Calculations on tetragonal yttrium zirconium nitride (YZr₂N₃) (I4/mmm) with r²SCAN yield a magnetic moment per atom of 0.0 Bohr magnetons per atom. Calculations on rhombohedral Zr₂B₂C (R-3m) with r²SCAN yield a magnetic moment per atom of 0.0 Bohr magnetons per atom. Calculations on orthorhombic LiAl₂PN₄ (Pmn2₁) with HSE yield a magnetic moment per atom of 0.0 Bohr magnetons per atom. Calculations on rhombohedral NiSi(BO₃)₂ (R-3) with r2SCAN+U (remark: the magnetic order is undecided) yield a magnetic moment per atom of 0.2 Bohr magnetons per atom. With r²SCAN, we obtain for rhombohedral magnesium hafnium silver boride (MgHfAgB₃) (R-3m) a magnetic moment per atom of 0.0 Bohr magnetons per atom. With HSE, we obtain for rhombohedral K₃Li₄Lu₇SnO₁₆ (R3m) a magnetic moment per atom of 0.0 Bohr magnetons per atom. Calculations on hexagonal nickel gallium telluride (Ni₃GaTe₂) (P6₃/mmc) with r²SCAN yield a magnetic moment per atom of 0.0 Bohr magnetons per atom. With r²SCAN, we obtain for cubic bismuth magnesium oxide (BiMg₂O₄) (Fd-3m) a magnetic moment per atom of 0.0 Bohr magnetons per atom. Calculations on tetragonal bismuth sulfide (Bi₄S₅) (I4/m) with r2SCAN+rVV10 yield a magnetic moment per atom of 0.0 Bohr magnetons per atom. With r²SCAN, we obtain for tetragonal HgGa₂SiAs₄ (I-4) a magnetic moment per atom of 0.0 Bohr magnetons per atom. Calculations on rhombohedral cesium potassium chloride (CsKCl) (R3m) with vdW-DF3-opt2 yield a magnetic moment per atom of 0.0 Bohr magnetons per atom. Calculations on BaY3Te4 (P63mc) with r2SCAN+rVV10 yield a magnetic moment per atom of 0.0 Bohr magnetons per atom. Calculations on orthorhombic KInSb₃P (Pnma) with r²SCAN yield a magnetic moment per atom of 0.0 Bohr magnetons per atom. With r2SCANh, we obtain for monoclinic HgV₂O₆ (mercury(II) metavanadate) (C2/m) a magnetic moment per atom of 0.0 Bohr magnetons per atom. With r²SCAN, we obtain for trigonal scandium aluminum nitride (ScAl₅N₄) (P3m1) a magnetic moment per atom of 0.0 Bohr magnetons per atom. With r2SCAN+rVV10, we obtain for cubic Hg₃Te₂I₂ (I2₁3) a magnetic moment per atom of 0.0 Bohr magnetons per atom. With r²SCAN, we obtain for MgZnO2 (P3m1) a magnetic moment per atom of 0.0 Bohr magnetons per atom. Calculations on tetragonal niobium vanadium silicide (NbV₂Si) (P4₂/mmc) with r²SCAN (remark: the magnetic order is undecided) yield a magnetic moment per atom of 0.0 Bohr magnetons per atom. With r²SCAN, we obtain for rhombohedral Li₆VSe₄Br₃ (R3) a magnetic moment per atom of 0.0 Bohr magnetons per atom. With r2SCAN+U, we obtain for monoclinic chromium rhodium oxide (Cr₃Rh₂O₁₂) (P2₁/c) a magnetic moment per atom of 0.0 Bohr magnetons per atom. With r²SCAN, we obtain for rhombohedral barium gadolinium oxide (BaGdO₃) (R-3c) a magnetic moment per atom of 1.2 Bohr magnetons per atom. Calculations on cubic Ti₈Ir₅Ag₃Sn₆As₂ (I-43m) with HSEsol yield a magnetic moment per atom of 0.0 Bohr magnetons per atom. With HSEsol, we obtain for orthorhombic Os-Ga-Al compound OsGaAl (Fdd2) a magnetic moment per atom of 0.0 Bohr magnetons per atom. With r2SCAN+U, we obtain for orthorhombic KCuO₂ (potassium cuprate(III)) (Cmcm) a magnetic moment per atom of 0.0 Bohr magnetons per atom.